A Ga atom (neighbours O at 1.92, 1.97, 2.00, 2.02 and 2.06 Å; H at 1.72 Å; nearest metal Ga at 2.96 Å; 1.72 Å from the defect) at interstitial H (charge -1; as H on metal; nearest metals Ga at 1.7 Å, Zn at 1.8 Å, Ga at 2.5 Å, In at 2.9 Å and In at 3.2 Å) in InGaZnO<sub>4</sub> (amorphous, quench rate = 3 K/ps) was studied in LAK ΔSCF on r2SCAN geometries (remark: not checked against measurements; a learned potential made the glass; usually not the lowest form at this charge; without the cell's charged background, about 0.2 eV higher per unit of positive charge), where its Ga 2p BE shift vs. mean Ga BE of the defect-free film equals -0.42 eV.
A Ga atom (neighbours O at 1.83, 1.93, 1.95 and 2.01 Å; H at 1.81 Å; nearest metal Zn at 2.89 Å; 1.81 Å from the defect) at an O vacancy holding two H (charge +2; as one H on metal and a hydroxyl; the missing O was bonded to 2 In and 1 Ga; nearest metals Ga at 1.9 Å, In at 2.1 Å, In at 2.2 Å, Ga at 3.2 Å and Ga at 3.2 Å) in a-InGaZnO (In:Ga:Zn = 1:3:2) was studied in LAK ΔSCF on r2SCAN geometries (remark: not checked against measurements; a learned potential made the glass; without the cell's charged background, about 0.2 eV higher per unit of positive charge), where its Ga 2p BE shift vs. mean Ga BE of the defect-free film equals 0.89 eV.
A Ga atom (with a share of the trapped electrons; neighbours O at 1.89, 1.91 and 1.91 Å; nearest metal Zn at 2.71 Å; 1.69 Å from the defect) at an O vacancy (charge 0; the missing O was bonded to 1 In, 1 Ga and 2 Zn; nearest metals Ga at 1.7 Å, Zn at 1.9 Å, Zn at 2.0 Å, In at 2.9 Å and Ga at 3.2 Å) in a-InGaZnO (In:Ga:Zn = 4:2:3) was studied in r2SCAN ΔSCF (remark: not checked against measurements; a learned potential made the glass), where its Ga 2p BE shift vs. mean Ga BE of the defect-free film equals -0.13 eV.
A Ga atom (neighbours O at 1.87, 1.87 and 1.92 Å; H at 1.56 Å; nearest metal Ga at 2.85 Å; 1.56 Å from the defect) at an O vacancy holding one H (charge -1; as H on metal; the missing O was bonded to 3 Ga; nearest metals Ga at 1.5 Å, Ga at 1.7 Å, Ga at 2.2 Å, Ga at 2.9 Å and Ga at 3.4 Å) in amorphous Ga2O3 was studied in HSE06 ΔSCF on r2SCAN geometries (remark: not checked against measurements; a learned potential made the glass; metals trap two of the electrons, and in HSE06 such forms are almost never as stable as charge +1; includes a lasting rearrangement of the glass; without the cell's charged background, about 0.2 eV higher per unit of positive charge), where its Ga 2p BE shift vs. mean Ga BE of the defect-free film equals -0.44 eV.
Within LAK ΔSCF on r2SCAN geometries, a Ga atom (neighbours O at 1.89, 1.97, 1.99, 2.06 and 2.07 Å; H at 1.78 Å; nearest metal In at 3.10 Å; 1.78 Å from the defect) at interstitial H (charge -1; as H on metal; nearest metals Ga at 1.8 Å, In at 2.0 Å, In at 2.7 Å, In at 3.0 Å and Ga at 3.0 Å) in a-InGaZnO (In:Ga:Zn = 2:2:1) (remark: not checked against measurements; a learned potential made the glass; usually not the lowest form at this charge; without the cell's charged background, about 0.2 eV higher per unit of positive charge) is found to have a Ga 2p BE shift vs. mean Ga BE of the defect-free film of -0.37 eV.
Within HSE06 ΔSCF on r2SCAN geometries, a Ga atom (neighbours O at 1.83, 1.85, 1.87 and 1.87 Å; nearest metal Zn at 2.87 Å; 2.39 Å from the defect) at interstitial H (charge +1; as a hydroxyl; nearest metals Ga at 2.4 Å, Zn at 2.7 Å, In at 2.7 Å, Ga at 2.8 Å and In at 3.0 Å) in amorphous In-Ga-Zn oxide (In:Ga:Zn = 1:2:1) (remark: not checked against measurements; a learned potential made the glass; without the cell's charged background, about 0.2 eV higher per unit of positive charge) is found to have a Ga 2p BE shift vs. mean Ga BE of the defect-free film of 0.86 eV.
A Ga atom (bonded to 3 N at 1.89 to 2.00 Å and 1 O at 2.01 Å; 2.2 Å from the defect's centre; 0.4 Å into the GaN from the interface at the N face (000-1) of GaN) at interstitial H (charge +1; 2.5 Å into the GaN from the interface at the N face (000-1) of GaN) in a stack of SiO2 on the polar faces of GaN was studied in HSE06 ΔSCF (remark: atoms' shifts narrowly missed their lab check; one small model of the interface), where its ΔBE (Ga 2p, same atom, with defect minus without) equals 1.09 eV.
Within r2SCAN ΔSCF, an O-for-N substitution next to a Sn-for-Ga substitution (O<sub>N</sub>–Sn<sub>Ga</sub>) in alpha-GaN (charge 0, atom: Ga with 1 O at 1.91 Å and 3 N at 1.94 to 1.95 Å, 1.9 Å from the defect) (remark: such values missed their lab check, which had only other elements) is found to have a Ga 2p binding energy shift with respect to the pristine bulk of 0.18 eV, an initial-state Ga 2p binding-energy shift with respect to the pristine crystal of 0.19 eV and a final-state term of the Ga 2p CLS (referenced to the defect-free bulk) of -0.01 eV.
A Ga atom (neighbours O at 1.82, 1.87, 1.88 and 2.26 Å; H at 1.79 Å; nearest metal Zn at 2.90 Å; 1.76 Å from the defect) at an O vacancy holding one H (charge +1; as H on metal; the missing O was bonded to 3 Ga; nearest metals Ga at 1.8 Å, Ga at 2.0 Å, Ga at 2.3 Å, Zn at 3.2 Å and Ga at 3.3 Å) in amorphous Ga-Zn mixed oxide with a molar Ga-to-Zn ratio of 2:1 was studied in HSE06 ΔSCF on r2SCAN geometries (remark: not checked against measurements; a learned potential made the glass; without the cell's charged background, about 0.2 eV higher per unit of positive charge), where its Ga 2p BE shift vs. mean Ga BE of the defect-free film equals 0.11 eV.
Within HSE06 ΔSCF on r2SCAN geometries, a Ga atom (neighbours O at 1.87, 1.88, 2.03 and 2.08 Å; H at 1.56 Å; nearest metal Ga at 2.90 Å; 1.56 Å from the defect) at an O vacancy holding one H (charge -1; as H on metal; the missing O was bonded to 3 Ga; nearest metals Ga at 1.5 Å, Ga at 1.6 Å, Ga at 2.1 Å, Ga at 2.7 Å and Ga at 3.4 Å) in a-InGaZnO (In:Ga:Zn = 1:4:1) (remark: not checked against measurements; a learned potential made the glass; metals trap two of the electrons, and in HSE06 such forms are almost never as stable as charge +1; without the cell's charged background, about 0.2 eV higher per unit of positive charge) is found to have a Ga 2p BE shift vs. mean Ga BE of the defect-free film of -0.52 eV.
Within r2SCAN ΔSCF, a Ga atom (with a share of the trapped electrons; neighbours O at 1.86, 1.90 and 1.99 Å; nearest metal In at 2.55 Å; 1.61 Å from the defect) at an O vacancy (charge 0; the missing O was bonded to 1 In and 2 Ga; nearest metals Ga at 1.6 Å, In at 2.2 Å, Ga at 3.1 Å, Ga at 3.7 Å and In at 3.8 Å) in amorphous In-Ga mixed oxide with a molar In-to-Ga ratio of 1:1 (remark: not checked against measurements; a learned potential made the glass) is found to have a Ga 2p BE shift vs. mean Ga BE of the defect-free film of -0.37 eV.